r2SCAN+rVV10 gives a free-standing (100) film of 8 cation layers cut from tetragonal (P42/nmc) HfO2 (indexed on a 3.6 × 3.6 × 5.2 Å cell, bare) (remark: not checked against measurements; the film left that phase as it relaxed, and what it became depends on the search) a mean bond length in cation layer 1 (counted from the surface, mean of both faces) of 2.101 Å, a mean bond length in cation layer 2 (counted from the surface, mean of both faces) of 2.125 Å, a mean bond length in cation layer 3 (counted from the surface, mean of both faces) of 2.107 Å and a mean bond length in cation layer 4 (counted from the surface, mean of both faces) of 2.115 Å.

r2SCAN+rVV10 predicts that a free-standing (101) film of 5 cation layers cut from tetragonal (P42/nmc) Hf0.5Zr0.5O2 (indexed on a 3.6 × 3.6 × 5.2 Å cell, Hf and Zr in alternate planes, with 6 H2O taken up on each face per 45 Å² cell) (remark: not checked against measurements; some molecules are loosely bound and turn easily; sensitive to the arrangement of H) has a mean bond length in cation layer 1 (counted from the face with the higher vacuum level) of 2.124 Å, a mean bond length in cation layer 2 (counted from the face with the higher vacuum level) of 2.145 Å, a mean bond length in cation layer 3 (counted from the face with the higher vacuum level) of 2.145 Å, a mean bond length in cation layer 4 (counted from the face with the higher vacuum level) of 2.145 Å and a mean bond length in cation layer 5 (counted from the face with the higher vacuum level) of 2.123 Å.

r2SCAN+rVV10 gives a slab model of the antipolar orthorhombic Pbca ZrO2 (100) surface (free-standing, 6 cation layers) (indexed on a 10.1 × 5.3 × 5.1 Å cell, with 2 H2O taken up on each face per 27 Å² cell) (remark: not checked against measurements) a mean bond length in cation layer 1 (counted from the surface, mean of both faces) of 2.138 Å, a mean bond length in cation layer 2 (counted from the surface, mean of both faces) of 2.151 Å and a mean bond length in cation layer 3 (counted from the surface, mean of both faces) of 2.150 Å.